DFT results

ordered Hf0.5Zr0.5V2 (space group F-43m), neutral vanadium-on-zirconium antisite, 24-atom cell; r2SCAN; D(E) averaged from about 0.4 eV below to about 0.4 eV above E_F 1.892 states/eV per atom
Co8Pt (space group I4/mmm); r2SCAN; D(E) averaged from about 0.4 eV below to about 0.4 eV above E_F 0.801 states/eV per atom; spin polarization P close to the Fermi level -68.50 %; maximum spin magnetic moment on a single atom 1.979 Bohr magnetons
Ca2La4As3N2 (space group I4/mmm), neutral lanthanum-on-calcium antisite, 33-atom cell; r2SCAN; D(E) averaged from about 0.4 eV below to about 0.4 eV above E_F 0.251 states/eV per atom
In5Ga2Te5Se2 (space group Cm), bismuth-on-indium substitution (site 4 of 5), 1 in 15; SOGGA; D(E) averaged from about 0.4 eV below to about 0.4 eV above E_F 0.418 states/eV per atom
La4Pt (space group I4/m); MVS; D(E) averaged from about 0.4 eV below to about 0.4 eV above E_F 1.240 states/eV per atom
BaFeCuGa5 (space group C2/m); r2SCAN; D(E) averaged from about 0.4 eV below to about 0.4 eV above E_F 0.398 states/eV per atom; spin polarization P close to the Fermi level -26.82 %; maximum spin magnetic moment on a single atom 2.075 Bohr magnetons
dinickel boride (Ni2B) (space group Fm-3m), neutral nickel-on-boron antisite, 24-atom cell; SCAN; D(E) averaged from about 0.4 eV below to about 0.4 eV above E_F 0.542 states/eV per atom
MgLa2Pt3Sn4 (space group C222), bismuth-on-tin substitution (site 3 of 3), 1 in 12; PBEsol; D(E) averaged from about 0.4 eV below to about 0.4 eV above E_F 0.381 states/eV per atom
ZrNi2Si2 (space group I4/mmm), cobalt-on-nickel substitution, 1 in 10; r2SCAN+rVV10; D(E) averaged from about 0.4 eV below to about 0.4 eV above E_F 0.524 states/eV per atom; spin polarization P close to the Fermi level -6.72 %; total magnetic moment per cell 2.025 Bohr magnetons; maximum spin magnetic moment on a single atom 1.119 Bohr magnetons
ordered AlAs0.5Sb0.5 (space group Cm); HSEsol; D(E) averaged from about 0.4 eV below to about 0.4 eV above E_F 0.242 states/eV per atom
Ti2MoP2 (space group P4/mbm); MS2; D(E) averaged from about 0.4 eV below to about 0.4 eV above E_F 0.564 states/eV per atom
La3Ir4P4 (space group Immm), gold-on-iridium substitution (4-fold site), 1 in 12; SCAN+rVV10; D(E) averaged from about 0.4 eV below to about 0.4 eV above E_F 0.386 states/eV per atom
CrIr3 (space group P63/mmc); PBEsol+SOC; D(E) averaged from about 0.4 eV below to about 0.4 eV above E_F 0.844 states/eV per atom; maximum spin magnetic moment on a single atom 0.966 Bohr magnetons; magnitude of the largest atomic orbital magnetic moment 0.063 Bohr magnetons
YNiIn (space group P31m), hafnium-on-yttrium substitution, 1 in 9; r2SCAN+SOC; D(E) averaged from about 0.4 eV below to about 0.4 eV above E_F 0.658 states/eV per atom
Hf3Cu (space group P4/mmm), zirconium-on-hafnium substitution (13-fold site), 1 in 24; r2SCAN; D(E) averaged from about 0.4 eV below to about 0.4 eV above E_F 0.862 states/eV per atom
PdAl2 (space group Fm-3m); PBEsol; D(E) averaged from about 0.4 eV below to about 0.4 eV above E_F 0.384 states/eV per atom